[r2SCAN+U] NiPt2O6 [P-31m, trigonal]: net magnetic moment μ = 0.44 μB/atom
[r2SCAN+U] AgNiRuF6 [P-31c]: net magnetic moment μ = 0.33 μB/atom
[r2SCAN+rVV10] rhenium oxide tetrafluoride (ReOF4) [C2/c, monoclinic]: net magnetic moment μ = 0.00 μB/atom
[DFT-r2SCAN] Sc4As3 [I-43d]: net magnetic moment μ = 0.37 μB/atom
[DFT-r2SCAN] Sr3PuN4 [Fmm2, orthorhombic]: net magnetic moment μ = 0.25 μB/atom
[r2SCAN+U] Ti4CO5 [C2/m]: net magnetic moment μ = 0.00 μB/atom
[DFT-r2SCAN] RbPb2PuO6 [R3, rhombohedral]: net magnetic moment μ = 0.00 μB/atom
[r2SCAN+rVV10] Hf3VSe8 [R-3m, rhombohedral]: net magnetic moment μ = 0.09 μB/atom